Computed values

| Formula | System | Theory | ¹⁷O hyperfine coupling (Axx + Ayy + Azz)/3 [MHz] | A_dip(¹⁷O) (A∥ = A_iso + 2A_dip) [MHz] | e²qQ/h for ¹⁷O [MHz] | Integrated spin magnetization in the atom's Voronoi volume [electrons] |
|---|---|---|---|---|---|---|
| baddeleyite-type HfO2 | scandium-tantalum pair (ScHf–TaHf), charge +1, spin 1/2, about C1 symmetry, nucleus: O with 3 Hf at 2.04 to 2.15 Å, 2.76 Å from the atom with the most spin | DD-PBE0 on HSE06 geometries | -8.28 | -9.72 | -1.24 | 0.056 |